| compound | case | method | remark | segregation energy from the same sort of site in bulk CuAl2 (negative if bound) at the most stable site [eV] |
|---|---|---|---|---|
| Si substituting for Cu at the (211) twin boundary in θ-CuAl2 | 1.36 solute atoms per nm² | RPBE | not checked against measurements; may include another fault beside the boundary | -0.13 |